Relaxed structures from a DFT study of these cases:
- (1,3-cyclohexadiene)(methylcyclopentadienyl)iridium adsorbed on a full inhibitor layer of aniline (bound by aniline → C6H6N* + ½ H2; 5.4 per nm²) on bare Cu(111)
- the reaction Ir(MeCp)(chd) → C12H14Ir* + H* (by C-H scission; Ir(MeCp)(chd) = (1,3-cyclohexadiene)(methylcyclopentadienyl)iridium) at a full inhibitor layer of aniline (bound by aniline → C6H6N* + ½ H2; 5.4 per nm²) on bare Cu(111)
- the reaction Ir(MeCp)(chd) → Ir(chd)* + MeCp* (Ir(MeCp)(chd) = (1,3-cyclohexadiene)(methylcyclopentadienyl)iridium) at a full inhibitor layer of aniline (bound by aniline → C6H6N* + ½ H2; 5.4 per nm²) on bare Cu(111)
- the reaction [C6H6N]* + Ir(MeCp)(chd) → MeCp* + [C6H6N]Ir(chd) (Ir(MeCp)(chd) = (1,3-cyclohexadiene)(methylcyclopentadienyl)iridium) at a full inhibitor layer of aniline (bound by aniline → C6H6N* + ½ H2; 5.4 per nm²) on bare Cu(111)
- (1,3-cyclohexadiene)(methylcyclopentadienyl)iridium adsorbed on a full inhibitor layer of aniline (bound by aniline → C6H6N* + ½ H2; 5.4 per nm²), less one molecule per cell, on bare Cu(111)
- the reaction [C6H6N]* + Ir(MeCp)(chd) → MeCp* + [C6H6N]Ir(chd) (Ir(MeCp)(chd) = (1,3-cyclohexadiene)(methylcyclopentadienyl)iridium) at a full inhibitor layer of aniline (bound by aniline → C6H6N* + ½ H2; 5.4 per nm²), less one molecule per cell, on bare Cu(111)
- the reaction Ir(MeCp)(chd) → C12H14Ir* + H* (by C-H scission; Ir(MeCp)(chd) = (1,3-cyclohexadiene)(methylcyclopentadienyl)iridium) at a full inhibitor layer of aniline (bound by aniline → C6H6N* + ½ H2; 5.4 per nm²), less one molecule per cell, on bare Cu(111)
- the reaction Ir(MeCp)(chd) → Ir(chd)* + MeCp* (Ir(MeCp)(chd) = (1,3-cyclohexadiene)(methylcyclopentadienyl)iridium) at a full inhibitor layer of aniline (bound by aniline → C6H6N* + ½ H2; 5.4 per nm²), less one molecule per cell, on bare Cu(111)

They can include metastable forms and reference structures, such as a clean host or a free molecule. Learned potentials proposed many of the starting structures, and made any amorphous part.

A slab (C60Cu108H63IrN8), relaxed in r2SCAN+rVV10 with the first 54 atoms held:
240
Lattice="13.0813 0 0 -6.5407 11.3288 0 0 0 32.5" pbc="T T F"
Cu 2.907 0 6
Cu 7.267 0 6
Cu 11.628 0 6
Cu 0.727 1.259 6
Cu 5.087 1.259 6
Cu 9.448 1.259 6
Cu -1.454 2.518 6
Cu 2.907 2.518 6
Cu 7.267 2.518 6
Cu 0.727 3.776 6
Cu 5.087 3.776 6
Cu 9.448 3.776 6
Cu -1.454 5.035 6
Cu 2.907 5.035 6
Cu 7.267 5.035 6
Cu -3.634 6.294 6
Cu 0.727 6.294 6
Cu 5.087 6.294 6
Cu -1.454 7.553 6
Cu 2.907 7.553 6
Cu 7.267 7.553 6
Cu -3.634 8.811 6
Cu 0.727 8.811 6
Cu 5.087 8.811 6
Cu -5.814 10.07 6
Cu -1.453 10.07 6
Cu 2.907 10.07 6
Cu 1.454 0 8.056
Cu 5.814 0 8.056
Cu 10.174 0 8.056
Cu -0.727 1.259 8.056
Cu 3.634 1.259 8.056
Cu 7.994 1.259 8.056
Cu 1.454 2.518 8.056
Cu 5.814 2.518 8.056
Cu 10.174 2.518 8.056
Cu -0.727 3.776 8.056
Cu 3.634 3.776 8.056
Cu 7.994 3.776 8.056
Cu -2.907 5.035 8.056
Cu 1.454 5.035 8.056
Cu 5.814 5.035 8.056
Cu -0.727 6.294 8.056
Cu 3.634 6.294 8.056
Cu 7.994 6.294 8.056
Cu -2.907 7.553 8.056
Cu 1.454 7.553 8.056
Cu 5.814 7.553 8.056
Cu -5.087 8.811 8.056
Cu -0.727 8.811 8.056
Cu 3.634 8.811 8.056
Cu -2.907 10.07 8.056
Cu 1.454 10.07 8.056
Cu 5.814 10.07 8.056
Cu 8.681 0.004 10.064
Cu 6.527 1.212 10.09
Cu 2.172 1.283 10.143
Cu 10.898 1.257 10.099
Cu 4.346 2.503 10.089
Cu 8.714 2.522 10.085
Cu 10.894 3.745 10.09
Cu 2.182 3.779 10.111
Cu 6.489 3.75 10.096
Cu 0.016 5.044 10.077
Cu 4.326 5.006 10.135
Cu 8.744 4.996 10.131
Cu -2.226 6.277 10.095
Cu 2.192 6.319 10.12
Cu 6.561 6.273 10.089
Cu 0.024 7.546 10.13
Cu 4.37 7.54 10.077
Cu -2.193 8.792 10.07
Cu 2.172 8.801 10.077
Cu -0.04 10.045 10.129
Cu 4.387 10.04 10.063
Cu -4.351 10.057 10.115
Cu -6.518 11.32 10.097
Cu -2.229 11.308 10.128
Cu -0.023 2.475 10.16
Cu 8.721 7.543 10.154
Cu 6.541 8.746 10.165
Cu -1.434 5.036 12.022
Cu -1.443 7.499 12.039
Cu 2.918 10.16 11.975
Cu 11.632 0.007 12.063
Cu 5.083 1.218 12.066
Cu 9.417 1.225 12.085
Cu 7.254 2.446 12.065
Cu 0.714 3.76 12.074
Cu 7.256 4.925 12.057
Cu 5.123 6.248 12.054
Cu 3.028 7.664 12.126
Cu 7.265 10.014 12.072
Cu 2.822 0.083 12.208
Cu -1.454 2.528 12.242
Cu 2.958 2.611 12.178
Cu 5.114 3.741 12.249
Cu 9.43 3.662 12.233
Cu 2.847 5.162 12.179
Cu 9.436 6.208 12.246
Cu 0.701 6.3 12.232
Cu -3.617 8.786 12.169
Cu 0.79 8.8 12.176
Cu 5.156 8.817 12.224
Cu -1.554 10.032 12.151
Cu 0.675 11.308 12.229
Cu 0.69 1.242 12.284
Cu 7.279 7.431 12.299
N 3.954 3.326 13.834
N 1.888 5.99 13.811
N 3.897 8.612 13.763
N -2.622 9.364 13.827
N 0.549 10.064 13.761
N 1.803 0.767 13.894
N 10.776 3.3 13.861
N 8.377 6.74 13.897
H 7.29 4.226 13.962
H -2.336 4.306 14.039
H -1.518 6.857 13.994
H 2.327 6.884 14.031
H 3.413 9.491 13.962
H -0.353 9.631 13.962
H 3.5 4.201 14.093
H 7.062 9.707 14.063
H 5.176 0.912 14.224
H 2.263 1.623 14.199
H -3.058 10.222 14.16
H 0.733 3.578 14.288
H 5.12 6.256 14.331
H -4.298 7.604 14.25
H 11.643 0.793 14.422
H 8.352 0.981 14.522
C 7.595 4.638 14.931
C -1.683 7.368 14.95
C 4.317 2.722 15.049
C 8.145 5.922 15.015
C 4.289 8.13 15.021
C -2.248 8.649 14.98
C -5.664 10.12 15.014
C 1.08 10.353 15.036
C 1.502 0.041 15.054
C 4.932 1.469 15.133
C 10.909 2.699 15.121
C 1.553 5.43 15.05
C 0.975 4.165 15.178
C 4.891 6.883 15.197
C 8.218 0.253 15.321
C 11.397 1.397 15.296
H 6.979 2.857 15.936
H 0.412 8.493 15.87
H 3.589 9.89 16.034
C 7.404 3.846 16.052
H -0.914 5.709 16.055
C -1.343 6.699 16.115
H 2.281 7.133 16.146
H 6.768 8.393 16.083
C 0.863 9.452 16.087
H 3.558 4.361 16.213
H 10.226 4.451 16.155
C 1.834 6.151 16.222
C 4.032 8.91 16.158
C -2.455 9.224 16.241
C 7.228 9.367 16.16
C 1.871 0.536 16.317
C 4.037 3.393 16.25
C 10.621 3.45 16.271
C 8.485 6.379 16.3
H -2.9 10.206 16.296
C 5.256 0.922 16.367
H 2.351 1.503 16.387
C 0.701 3.642 16.432
H -4.162 7.363 16.409
H -0.805 11.285 16.41
H 0.263 2.659 16.507
C 5.195 6.426 16.47
C 8.521 0.593 16.63
C 11.621 0.891 16.568
H 5.658 5.459 16.585
H 5.481 11.22 16.672
H 8.925 1.573 16.835
C 7.733 4.322 17.317
C 8.273 5.598 17.427
C -1.547 7.291 17.358
C 4.318 8.438 17.427
C -2.107 8.561 17.407
C 1.181 9.793 17.39
C -5.454 9.856 17.399
C 4.98 1.6 17.548
C 4.367 2.845 17.478
C 10.848 2.941 17.538
C 1.552 5.626 17.471
C -4.881 11.12 17.469
C 0.981 4.366 17.587
C 4.901 7.188 17.595
C 11.361 1.659 17.701
C 1.73 11.039 17.672
H 7.573 3.701 18.19
H 0.988 9.079 18.184
H -1.272 6.76 18.261
H 4.076 9.055 18.285
H 7.498 9.246 18.285
H 1.975 0.196 18.424
H 4.138 3.403 18.38
H 10.621 3.56 18.4
H 8.549 5.998 18.397
H 1.784 6.213 18.353
H -2.284 9.051 18.359
H 5.247 1.159 18.502
H 0.751 3.949 18.559
H 5.135 6.811 18.584
H 8.497 -0.001 18.692
H 11.556 1.264 18.692
H 0.719 1.871 19.24
H 5.739 10.377 19.198
H 2.932 1.445 20.236
C 0.862 1.994 20.31
C 5.594 10.367 20.267
H 2.658 3.165 20.432
H -1.022 3.198 20.512
H 3.566 11.278 20.511
C 2.302 2.177 20.75
C -0.184 2.712 20.999
H 7.473 9.382 21.027
C 4.438 10.832 20.963
C 6.527 9.857 21.235
Ir -0.254 0.674 21.55
C 2.401 2.012 22.271
C -0.092 2.594 22.422
C 4.66 10.641 22.357
H 3.037 1.161 22.526
C 5.952 10.053 22.537
H 2.86 2.894 22.737
C 1.019 1.78 22.851
H -0.859 2.982 23.082
H 3.982 10.909 23.153
C 6.552 9.627 23.834
H -5.441 9.69 23.8
H 1.008 1.486 23.898
H 6.28 8.593 24.061
H 6.2 10.254 24.653

A slab (C60Cu108H63IrN8), relaxed in r2SCAN+rVV10 with the first 54 atoms held:
240
Lattice="13.0813 0 0 -6.5407 11.3288 0 0 0 32.5" pbc="T T F"
Cu 2.907 0 6
Cu 7.267 0 6
Cu 11.628 0 6
Cu 0.727 1.259 6
Cu 5.087 1.259 6
Cu 9.448 1.259 6
Cu -1.454 2.518 6
Cu 2.907 2.518 6
Cu 7.267 2.518 6
Cu 0.727 3.776 6
Cu 5.087 3.776 6
Cu 9.448 3.776 6
Cu -1.454 5.035 6
Cu 2.907 5.035 6
Cu 7.267 5.035 6
Cu -3.634 6.294 6
Cu 0.727 6.294 6
Cu 5.087 6.294 6
Cu -1.454 7.553 6
Cu 2.907 7.553 6
Cu 7.267 7.553 6
Cu -3.634 8.811 6
Cu 0.727 8.811 6
Cu 5.087 8.811 6
Cu -5.814 10.07 6
Cu -1.453 10.07 6
Cu 2.907 10.07 6
Cu 1.454 0 8.056
Cu 5.814 0 8.056
Cu 10.174 0 8.056
Cu -0.727 1.259 8.056
Cu 3.634 1.259 8.056
Cu 7.994 1.259 8.056
Cu 1.454 2.518 8.056
Cu 5.814 2.518 8.056
Cu 10.174 2.518 8.056
Cu -0.727 3.776 8.056
Cu 3.634 3.776 8.056
Cu 7.994 3.776 8.056
Cu -2.907 5.035 8.056
Cu 1.454 5.035 8.056
Cu 5.814 5.035 8.056
Cu -0.727 6.294 8.056
Cu 3.634 6.294 8.056
Cu 7.994 6.294 8.056
Cu -2.907 7.553 8.056
Cu 1.454 7.553 8.056
Cu 5.814 7.553 8.056
Cu -5.087 8.811 8.056
Cu -0.727 8.811 8.056
Cu 3.634 8.811 8.056
Cu -2.907 10.07 8.056
Cu 1.454 10.07 8.056
Cu 5.814 10.07 8.056
Cu 8.681 0.002 10.063
Cu 6.527 1.21 10.089
Cu 2.17 1.282 10.141
Cu 10.896 1.254 10.099
Cu 4.345 2.501 10.087
Cu 8.714 2.52 10.086
Cu 6.488 3.748 10.096
Cu 10.892 3.743 10.091
Cu 2.181 3.777 10.11
Cu 0.014 5.043 10.076
Cu 4.325 5.004 10.133
Cu 8.743 4.993 10.132
Cu -2.228 6.275 10.094
Cu 2.191 6.317 10.119
Cu 6.561 6.27 10.089
Cu 0.023 7.544 10.129
Cu 4.369 7.538 10.076
Cu -2.194 8.789 10.068
Cu 2.17 8.799 10.077
Cu -0.041 10.043 10.128
Cu 4.386 10.037 10.064
Cu -4.352 10.055 10.114
Cu -6.52 11.319 10.096
Cu -2.231 11.306 10.124
Cu -0.026 2.473 10.156
Cu 8.719 7.541 10.153
Cu 6.539 8.742 10.162
Cu -1.436 5.036 12.022
Cu -1.445 7.498 12.038
Cu 2.916 10.158 11.976
Cu 11.63 0.006 12.063
Cu 5.082 1.216 12.062
Cu 9.415 1.223 12.084
Cu 7.253 2.445 12.065
Cu 0.711 3.759 12.069
Cu 7.255 4.921 12.059
Cu 5.121 6.247 12.051
Cu 3.024 7.662 12.125
Cu -1.557 10.03 12.146
Cu 7.262 10.012 12.066
Cu 2.82 0.084 12.207
Cu -1.456 2.527 12.241
Cu 2.956 2.611 12.176
Cu 5.112 3.739 12.247
Cu 9.43 3.661 12.24
Cu 2.843 5.161 12.178
Cu 9.434 6.208 12.246
Cu 0.698 6.299 12.231
Cu -3.619 8.785 12.169
Cu 0.787 8.799 12.178
Cu 5.152 8.815 12.225
Cu 0.674 11.306 12.228
Cu 0.688 1.242 12.28
Cu 7.277 7.429 12.297
N 3.952 3.327 13.832
N 1.883 5.992 13.811
N 3.888 8.609 13.764
N -2.623 9.364 13.826
N 0.544 10.064 13.761
N 1.801 0.776 13.891
N 10.773 3.304 13.861
N 8.374 6.739 13.897
H 7.285 4.227 13.962
H -2.327 4.31 14.043
H -1.519 6.857 13.995
H 2.321 6.886 14.031
H 3.406 9.489 13.961
H -0.363 9.639 13.962
H 7.06 9.717 14.035
H 3.498 4.203 14.092
H 5.171 0.912 14.222
H 2.259 1.631 14.201
H -3.058 10.223 14.16
H 0.727 3.581 14.285
H 5.1 6.249 14.341
H -4.301 7.604 14.25
H 11.639 0.794 14.412
H 8.344 0.982 14.523
C 7.59 4.639 14.932
C 1.497 0.042 15.045
C 4.311 2.721 15.047
C 1.549 5.431 15.05
C 8.141 5.922 15.016
C -1.686 7.367 14.95
C 4.282 8.131 15.023
C -2.251 8.648 14.98
C -5.667 10.121 14.991
C 1.075 10.352 15.036
C 4.925 1.468 15.131
C 10.905 2.697 15.12
C 0.97 4.166 15.176
C 4.879 6.882 15.204
C 8.212 0.252 15.321
C 11.393 1.394 15.289
H 6.972 2.859 15.937
H 0.41 8.49 15.869
H 6.764 8.381 16.037
H 3.594 9.9 16.029
C 7.397 3.847 16.053
H -0.92 5.707 16.056
C -1.349 6.698 16.117
H 2.277 7.132 16.148
C 0.861 9.45 16.086
C 7.221 9.356 16.126
C 4.032 3.392 16.248
H 3.554 4.361 16.211
H 10.222 4.444 16.162
C 1.829 6.15 16.222
C 4.035 8.919 16.157
C -2.46 9.223 16.241
C 1.859 0.525 16.315
C 10.617 3.442 16.273
C 8.481 6.379 16.3
H -2.904 10.206 16.296
C 5.249 0.92 16.365
H 2.337 1.493 16.397
C 0.696 3.641 16.429
H -4.164 7.362 16.409
H -0.813 11.283 16.407
H 0.257 2.658 16.502
C 5.189 6.433 16.479
C 8.515 0.593 16.631
C 11.617 0.883 16.558
H 5.648 5.464 16.597
H 5.478 11.212 16.658
H 8.917 1.573 16.835
C 7.727 4.324 17.318
C 8.268 5.599 17.427
C -1.554 7.29 17.359
C 4.331 8.457 17.427
C -2.114 8.56 17.408
C -5.469 9.833 17.372
C 1.177 9.791 17.39
C 4.972 1.597 17.546
C 4.36 2.843 17.476
C 10.844 2.927 17.538
C 1.547 5.623 17.47
C -4.901 11.098 17.458
C 0.975 4.364 17.585
C 4.91 7.206 17.6
C 11.356 1.644 17.695
C 1.725 11.038 17.673
H 7.565 3.703 18.191
H 0.985 9.076 18.184
H 7.478 9.209 18.247
H -1.282 6.758 18.263
H 4.103 9.085 18.282
H 1.948 0.168 18.42
H 4.132 3.401 18.378
H 10.616 3.542 18.402
H 8.545 5.999 18.398
H 1.779 6.208 18.354
H -2.292 9.049 18.36
H 5.238 1.156 18.5
H 0.745 3.945 18.556
H 5.15 6.835 18.59
H 11.551 1.243 18.684
H 1.95 11.327 18.693
H 0.696 1.86 19.237
H 5.869 10.325 19.32
H 2.919 1.486 20.229
C 0.847 2.027 20.3
H -4.651 9.622 20.333
H 2.637 3.211 20.362
C 5.683 10.366 20.383
H -1.041 3.232 20.463
H 3.624 11.236 20.49
C 2.289 2.234 20.719
C -0.199 2.769 20.966
C 4.486 10.838 21.003
H 7.756 8.157 21.056
C -5.178 9.232 21.205
C 6.6 9.93 21.404
Ir -0.248 0.754 21.598
H -4.532 9.367 22.073
C 2.4 2.129 22.245
C -0.096 2.713 22.391
C 4.649 10.73 22.411
H 3.036 1.286 22.528
H 2.864 3.027 22.673
C 5.948 10.189 22.659
C 1.023 1.921 22.844
H -0.858 3.125 23.041
H 3.932 11.026 23.16
H 6.371 9.987 23.632
H 1.021 1.675 23.904

A slab (C54Cu108H57IrN7), relaxed in r2SCAN+rVV10 with the first 54 atoms held:
227
Lattice="13.0813 0 0 -6.5407 11.3288 0 0 0 30" pbc="T T F"
Cu 2.907 0 6
Cu 7.267 0 6
Cu 11.628 0 6
Cu 0.727 1.259 6
Cu 5.087 1.259 6
Cu 9.448 1.259 6
Cu -1.454 2.518 6
Cu 2.907 2.518 6
Cu 7.267 2.518 6
Cu 0.727 3.776 6
Cu 5.087 3.776 6
Cu 9.448 3.776 6
Cu -1.454 5.035 6
Cu 2.907 5.035 6
Cu 7.267 5.035 6
Cu -3.634 6.294 6
Cu 0.727 6.294 6
Cu 5.087 6.294 6
Cu -1.454 7.553 6
Cu 2.907 7.553 6
Cu 7.267 7.553 6
Cu -3.634 8.811 6
Cu 0.727 8.811 6
Cu 5.087 8.811 6
Cu -5.814 10.07 6
Cu -1.453 10.07 6
Cu 2.907 10.07 6
Cu 1.454 0 8.056
Cu 5.814 0 8.056
Cu 10.174 0 8.056
Cu -0.727 1.259 8.056
Cu 3.634 1.259 8.056
Cu 7.994 1.259 8.056
Cu 1.454 2.518 8.056
Cu 5.814 2.518 8.056
Cu 10.174 2.518 8.056
Cu -0.727 3.776 8.056
Cu 3.634 3.776 8.056
Cu 7.994 3.776 8.056
Cu -2.907 5.035 8.056
Cu 1.454 5.035 8.056
Cu 5.814 5.035 8.056
Cu -0.727 6.294 8.056
Cu 3.634 6.294 8.056
Cu 7.994 6.294 8.056
Cu -2.907 7.553 8.056
Cu 1.454 7.553 8.056
Cu 5.814 7.553 8.056
Cu -5.087 8.811 8.056
Cu -0.727 8.811 8.056
Cu 3.634 8.811 8.056
Cu -2.907 10.07 8.056
Cu 1.454 10.07 8.056
Cu 5.814 10.07 8.056
Cu 6.533 1.211 10.095
Cu 10.893 1.232 10.074
Cu 2.175 1.281 10.14
Cu 0 2.476 10.114
Cu 4.346 2.502 10.088
Cu 8.712 2.514 10.065
Cu 6.489 3.75 10.097
Cu 2.176 3.78 10.116
Cu 10.905 3.753 10.072
Cu 4.32 5.003 10.139
Cu 8.73 5.029 10.092
Cu 0.006 5.053 10.093
Cu -2.217 6.279 10.108
Cu 2.188 6.317 10.131
Cu 6.552 6.28 10.089
Cu 4.363 7.538 10.083
Cu 0.026 7.55 10.147
Cu -2.186 8.79 10.079
Cu 2.174 8.801 10.093
Cu -0.033 10.047 10.139
Cu 4.388 10.035 10.077
Cu -4.353 10.058 10.113
Cu -6.521 11.32 10.101
Cu -2.224 11.304 10.128
Cu 2.145 11.328 10.068
Cu -4.357 7.553 10.16
Cu 6.537 8.746 10.165
Cu 7.258 4.939 12.043
Cu 2.931 10.159 11.994
Cu 11.625 0.004 12.091
Cu 5.098 1.217 12.063
Cu 9.451 1.267 12.093
Cu 7.286 2.461 12.064
Cu 11.602 2.489 12.123
Cu 0.673 3.738 12.068
Cu 9.465 3.725 12.101
Cu -1.478 4.984 12.086
Cu 5.113 6.238 12.056
Cu -1.437 7.49 12.061
Cu 3.013 7.641 12.149
Cu 7.254 10.013 12.071
Cu 2.819 0.086 12.192
Cu 2.962 2.608 12.175
Cu 2.814 5.134 12.188
Cu 9.455 6.233 12.247
Cu 0.685 6.292 12.246
Cu -3.607 8.805 12.179
Cu 0.791 8.81 12.207
Cu 5.148 8.801 12.243
Cu -1.526 10.031 12.159
Cu 0.708 11.32 12.232
Cu 0.671 1.249 12.279
Cu 5.122 3.737 12.254
Cu 7.284 7.429 12.292
N 3.973 3.324 13.842
N 1.809 5.903 13.849
N 3.946 8.437 13.804
N -2.607 9.469 13.818
N 0.665 10.112 13.803
N 1.823 0.77 13.861
H 7.676 4.146 13.877
N 8.411 6.775 13.891
H 3.486 4.179 14.11
H 2.306 6.752 14.114
H -1.577 6.947 14.069
H 3.477 9.306 14.06
H 7.243 9.624 14.068
H -0.247 9.742 14.07
H -3.038 10.341 14.12
H 5.461 1.058 14.19
H 2.271 1.634 14.164
H 0.329 3.644 14.155
H 5.211 6.048 14.208
H 8.946 0.773 14.34
H -4.325 7.659 14.258
C 7.943 4.556 14.858
C 1.452 0.089 15.031
C 4.362 2.716 15.048
C 1.382 5.314 15.046
C 8.303 5.902 14.985
C -1.707 7.5 15.006
C 4.366 7.871 15.02
C -2.247 8.791 14.997
C -5.644 10.136 15.018
C 1.331 10.361 15.018
C 5.115 1.541 15.109
C 0.641 4.129 15.086
C 4.987 6.624 15.111
C 8.728 0.126 15.19
H 7.61 2.664 15.794
C 7.902 3.696 15.944
H 0.394 8.702 16.015
H 6.765 8.452 16.14
C 1.031 9.57 16.139
H 3.732 9.577 16.148
H 3.388 4.211 16.243
H -1.031 5.84 16.165
C -1.394 6.858 16.193
C 4.144 8.581 16.208
C -2.456 9.413 16.239
C 7.157 9.458 16.192
C 1.691 0.676 16.283
C 5.465 0.985 16.332
H 2.138 1.66 16.326
H -0.31 2.64 16.289
C 3.974 3.303 16.263
C 0.264 3.559 16.293
C 1.717 5.919 16.27
C 5.347 6.102 16.345
C 8.589 6.359 16.28
H 2.278 6.846 16.268
H -2.896 10.402 16.265
H 6.049 0.078 16.355
H 5.842 5.144 16.389
H -4.219 7.397 16.426
C 9.212 0.455 16.45
H 9.847 1.327 16.56
C 8.206 4.163 17.219
C 8.538 5.506 17.371
C -1.571 7.503 17.413
C 4.469 8.042 17.441
C -2.109 8.785 17.424
C 1.492 9.922 17.396
C -5.692 10.057 17.427
C 1.382 0.011 17.46
C 5.074 1.577 17.527
C 4.33 2.75 17.481
C 0.639 4.145 17.5
C 1.361 5.334 17.474
C 5.071 6.792 17.521
C 2.305 11.039 17.567
H 10.807 2.899 18.085
H 8.177 3.494 18.072
H 1.214 9.309 18.247
H -1.313 6.998 18.335
H 4.269 8.62 18.337
H 7.166 9.519 18.341
H 1.578 0.503 18.407
H 4.01 3.241 18.394
H 0.37 3.676 18.438
H 1.658 5.816 18.4
H 8.758 5.909 18.354
H -2.275 9.306 18.361
H 9.202 0.001 18.547
H 5.345 1.124 18.473
H 5.349 6.364 18.477
H 11.541 0.345 18.63
C 11.192 2.521 19.021
C 11.576 1.181 19.313
H 7.427 1.661 19.383
H -2.613 5.14 19.58
H -0.922 5.313 20.044
C -1.671 3.323 20.19
C -1.857 4.798 20.286
C 7.827 1.681 20.391
H 7.992 3.814 20.59
H 1.679 10.846 20.578
C 12.011 1.136 20.671
Ir 9.91 1.796 20.732
C 8.276 0.492 21.05
C 8.119 2.88 21.136
H 12.371 0.262 21.193
C -1.146 2.469 21.212
H -2.157 5.095 21.292
H -0.844 2.779 22.2
C 8.927 0.756 22.309
C 7.785 2.954 22.613
H 6.703 3.086 22.742
H 2.923 11.245 22.744
H 8.258 3.841 23.04
C 8.276 1.683 23.317
H 7.451 1.164 23.821
H 9.005 1.93 24.093
